Simulation summary

potassium tantalate in Pm-3m, No. 221, Rh dopant on a Ta site, on 1 of 8 sublattice sites by PBEsol+SOC → net spin moment of the cell 1.931 μB, largest spin moment on one atom 0.872 μB, largest orbital moment on one atom, in size 0.228 μB
SrPd5Bi2 in Immm, (001) surface, 5.7 Å film by optB86b-vdW → work function 4.31 eV
Ti3InN in R-3m, Cd substituting for Ti, 1 in 21 by DFT-PBEsol → lattice constant a 5.936 Å, lattice constant c 7.230 Å, mean distance from the doped site to its 2 nearest neighbours 2.312 Å, change in volume per atom 1.319 %
Ba3SrMg2S4Br4 in Amm2, No. 38 by DFT-r2SCAN → mean electron mass 0.75 electron masses
YPb2SbO6 in C2/m, neutral Y-on-Sb antisite, 40-atom cell by DFT-r2SCAN → net spin moment of the cell 2 μB, largest spin moment on one atom 0.329 μB
CeCoSb2(100) surface in P4/nmm, No. 129, 6.5 Å thick layer by DFT-r2SCAN (remark: doubtful) → density of states within about 0.2 eV of the Fermi level 0.810 states/eV per atom, spin polarisation near the Fermi level 12.44 %, largest spin moment on one atom 1.319 μB
Rh3Pt in Pm-3m, No. 221, neutral vacant Rh site, 32-site supercell, μ_Pt at the Pt-rich limit by MACE-MPA-0 (machine-learned potential) → defect formation energy 1.37 eV
BaGa2Ge2 in Cmcm, (010) surface, 10.7 Å film by DFT-PBEsol → work function 3.55 eV
CsKNa2TeSe in Pm, No. 6 by DFT-HSE06 → energy of formation -1.15 eV per atom
SrPtSbAs in Amm2 by PET-OMat-S (machine-learned potential) → bulk modulus 66 GPa
Ag3Zn4Al4(100) surface in P-1, No. 2, 9.4 Å thick layer by DFT-HSE06 (remark: doubtful: it includes the strain energy of another functional's geometry) → surface energy 1.02 J/m²
Ag9Cu(110) surface in Pmmm, No. 47, 6.9 Å thick layer by r²SCAN+D3(BJ)-ATM (remark: doubtful: it includes the strain energy of another functional's geometry) → surface energy 1.14 J/m²
Ti5TaSb2 in P-4m2, neutral Ta-on-Ti antisite (site 1 of 2), 32-atom cell, from the pure elements by mBEEF (remark: doubtful: it includes the strain energy of another functional's geometry) → defect formation energy 0.45 eV
Mg4GaSn, (101)-oriented slab, parent-cubic {111} orientation, thickness of about 11 Å, with replacement of the outermost magnesium by aluminum by MS1 → work function 3.96 eV
ScMoC2(11-20) surface in P6_3/mmc, No. 194, 7.8 Å thick layer by mBEEF (remark: doubtful: it includes the strain energy of another functional's geometry) → surface energy 2.55 J/m²
PdNi2 in P-3m1, No. 164 by MEAM (force field) → lowest optical phonon at the zone centre (negative if imaginary) 58.62 cm⁻¹
CdMn2Br6 in C2/m, No. 12, two-dimensional (2D) nanosheet, 1-layer by rev-vdW-DF2 → electron affinity 4.65 eV
PbSnTe2, (11-20)-oriented slab, ~9 Å slab cut parallel to the {110} planes of the cubic parent structure by rev-vdW-DF2 → theoretical smallest direct gap 0.638 eV
In2GaAl4P7 in Cm, No. 8 by WC → theoretical widest gap near the Fermi level 1.372 eV, theoretical gap between filled and empty levels 1.372 eV
Ta4NbMo3 in Pmmm, No. 47, neutral Mo antisite on the Ta site (next to 4 Mo and 4 Nb), 32-atom supercell, referenced to the pure elements by DFT-HSE06 (remark: doubtful: it includes the strain energy of another functional's geometry) → defect formation energy -0.22 eV
Pd7InSb2(100) surface in I4/mmm, No. 139, 6.0 Å thick layer by DFT-r2SCAN → mean distance to the nearest neighbour 2.648 Å, distance between the film's outermost nuclei 4.226 Å, shortest distance between two atoms 2.582 Å
Sr4Zn3Ga in Pmm2, No. 25, neutral Ga self-interstitial, 32-atom simulation cell by MS1 → density of states within about 0.4 eV of the Fermi level 0.750 states/eV per atom
CoAg7 in Fmmm, No. 69 by DFT-PBEsol → lattice constant a 5.739 Å, lattice constant b 5.721 Å, lattice constant c 15.58 Å, density 10.57 g/cm³, mean distance to the nearest neighbour 2.785 Å, mean distance from Co to its 12 nearest neighbours 2.795 Å
Ga5AlP4As2 in Pm, No. 6 by N12 → mean electronic relative permittivity 10.25, long-wavelength refractive index (mean over directions) 3.201
ordered Sn0.4375Ge0.125Si0.4375 in P2, No. 3, Bi dopant on a Sn site (site 4 of 5), on 1 of 14 sublattice sites by DFT-r2SCAN → substitution energy 1.15 eV
Sc6InGaN8 in C2, No. 5 by DFT-HSE06 (remark: doubtful: it includes the strain energy of another functional's geometry) → energy of mixing from Sc3InN4 and Sc3GaN4 in the C2/c structure 7.456 meV/atom
Sc4MnCrCo6 in C2/m, No. 12 by BEEF-vdW (remark: doubtful: it includes the strain energy of another functional's geometry) → energy of formation -0.19 eV per atom
Pt5NiAs in Pmmm, No. 47, Si dopant on an As site, on 1 of 4 sublattice sites by DFT-PBEsol → substitution energy -1.43 eV
Ta3Mo4Cr in P4/mmm, No. 123, Co dopant on a Cr site, on 1 of 4 sublattice sites by DFT-r2SCAN → substitution energy 0.27 eV
Ca3Sn in P6_3/m, No. 176 by PET-OMat-S (machine-learned potential) → volume 32.1 Å³ per atom
Ca2Pd4SnSi3 in P-4m2, Al substituting for Si (5-fold site), 1 in 12 by DFT-r2SCAN → substitution energy 0.13 eV
BaZnIn4 in Cmcm, (110) surface, 13.5 Å film by DFT-r2SCAN → mean distance to the nearest neighbour 2.968 Å, distance between the film's outermost nuclei 12.48 Å, shortest distance between two atoms 2.725 Å